We ran DD-r2SCAN on a complex of a S-for-O substitution and a Ti-for-Hf substitution in monoclinic hafnia (P21/c) (energetically preferred configuration in each charge state) (remark: the supercell may bias an open shell's anisotropy; not checked against measurements) and found that its strain derivative of the defect formation energy, dE_f/dε, for biaxial tension in the (001) plane, q = -1, E_F at the VBM is -215 meV/% and its dE^f/dε under [100] uniaxial tension, charge state -1, E_F = E_V is -66 meV/%.
We ran r2SCAN ΔSCF on r2SCAN+rVV10 geometries on a C atom (in C9H17HfN2; bonded to 3 H and N; 2.7 Å above the adsorbate-free surface's top heavy atom; one of 2 alike) of reacted HfCp(NMe2)3 (split into C9H17HfN2 (on Al and N) and C2H6N (on Al)) on pristine AlN(10-10) (areal coverage of 0.59 per square nanometer) (remark: its lab check passed, but had no case like this; other products may be lower) and found that its binding energy E_b of the carbon 1s level with respect to the vacuum level of the surface without adsorbates (calibrated to one measured line) is 290.37 eV.
When a Zn atom (neighbours O at 1.93, 2.00 and 2.01 Å; H at 1.64 Å; nearest metal Zn at 2.93 Å; 1.64 Å from the defect) at an O vacancy holding one H (charge +1; as H on metal; the missing O was bonded to 4 Zn; nearest metals Zn at 1.8 Å, Zn at 2.1 Å, Zn at 2.7 Å, Zn at 2.8 Å and Ga at 3.5 Å) in non-crystalline In–Ga–Zn oxide with [In]:[Ga]:[Zn] = 1:3:6 is calculated with HSE06 on r2SCAN geometries (remark: such values missed their lab check; a learned potential made the glass), the C_Q (e²qQ/h) of ⁶⁷Zn is -14.3 MHz and the η (EFG) is 0.34.
When Pt on Si's site next to Sn on Si's site in diamond cubic Si (Fd-3m) (in its lowest form at each charge) is calculated with HSE06, the lowest principal value of the defect elastic dipole, q = -1, Fermi energy at the valence-band maximum (expansion positive) is -2.2 eV, the middle eigenvalue of the elastic dipole tensor, charge state -1, E_F at the valence band maximum (positive for lattice expansion) is 5.6 eV and the maximum principal elastic dipole, charge -1, E_F − E_VBM = 0 (positive for expansion) is 14.4 eV.
When Ni(iPr-dad)2/O2/NH3 thermal ALD of Ni on Ni(111) (doses: 10 Pa for 2 s then 100 Pa for 10 s then 100 Pa for 10 s, with 5 s purges, iPr-dad: 1,4-diisopropyl-1,4-diazabutadiene) is calculated with a mean-field microkinetic model on optB88-vdW//rev-vdW-DF2 (worse than guessing on published processes) (remark: this model missed its lab check; the model has no sink for the precursor's carbon, so any that stays limits growth; saturation is unsure, as dense layers rebuild the surface; self-limited growth), the net Ni GPC at 300 °C is 1.2 atoms/nm² and the net Ni GPC at 400 °C is 1.4 atoms/nm².
We ran r2SCAN on interstitial F in CoSi2 (Fm-3m) (another low site, F next to 2 Si, host Co displaced off the lattice sites, 1.07 Å from the nearest ideal Co site) (remark: rough, from a coarse k-mesh) and found that its relaxation volume is 9.1 Å3.
When the elementary step RhH(CO)4* → Rh(CO)4* + H* on NH-covered Rh(111) with 6.0 preadsorbed NH per nm² (supercell area of 1.01 nm²) is calculated with harmonic transition-state theory on RPBE//rev-vdW-DF2 (remark: a bond is so stretched that an adsorbate may be little more than its pieces; the layer rearranges into a higher form than its reference, and a lower one may exist; an adsorbed state may be short-lived; it may split as it lands; may be too fast, as any rise to the separated fragments isn't counted), the 200 °C forward rate constant, log10(k/s⁻¹) is 12.9, the 300 °C forward rate constant, log10(k/s⁻¹) is 12.9 and the 400 °C forward rate constant, log10(k/s⁻¹) is 12.8.
We ran ωB97X-D3(BJ) on the gas-phase reaction Ta(CH3O)2I3 + CH3OH → Ta(CH3O)3I2 + HI and found that its entropy of activation at 298 K and 1 bar (singlet pathway, from separated reactants) is -173.7 J/(mol K) and its change in zero-point energy on going from the free reactants to the singlet transition state is -1.1 kJ mol⁻¹.